Si (silicon) (space group Fd-3m, no. 227), interstitial Mo at the Frank partial of vacancy type, Burgers vector 1/3⟨111⟩, line along ⟨110⟩, fault plane (111), core structure: 5/7 ring, with every atom fourfold, one defect per 15.4 Å of line; HSE06 on r2SCAN geometries (remark: the same calculation in r2SCAN missed its lab check); defect–dislocation binding energy at E_F = E_V + 0.17 eV, positive for attraction 1.24 eV; defect–dislocation binding energy at E_F = E_V + 0.92 eV, positive for attraction 1.14 eV
SiC (silicon carbide) (space group F-43m, no. 216), Li interstitial at the Si-core 30° Shockley partial dislocation, Burgers vector 1/6⟨112⟩, line along ⟨110⟩, glide plane (111), core structure: glide set, with its core atoms paired along the line, one defect per 12.3 Å of line; r²SCAN (remark: this method missed its lab check in Si); binding energy to the dislocation in charge state +1 (positive = attractive) 0.83 eV
GaAs (gallium arsenide) (space group F-43m, no. 216), Si substituting for As at the As-core 60° perfect dislocation, Burgers vector 1/2⟨110⟩, line along ⟨110⟩, glide plane (111), core structure: glide set, with a 5/7 ring and a single period, one defect per 16.0 Å of line; r²SCAN (remark: this method missed its lab check in Si; includes the potential of a charged line, which depends on the cell); defect–dislocation binding energy at E_F = E_V + 0.16 eV, positive for attraction 1.34 eV; defect–dislocation binding energy at E_F = E_V + 0.72 eV, positive for attraction 0.28 eV
C (space group Fd-3m), Sn on C's site at the 30° Shockley partial, Burgers vector 1/6⟨112⟩, line along ⟨110⟩, glide plane (111), core structure: glide set, with its core atoms paired along the line, one defect per 10.1 Å of line; r²SCAN (remark: this method missed its lab check in Si); binding energy to the dislocation in charge state 0 (positive = attractive) 3.38 eV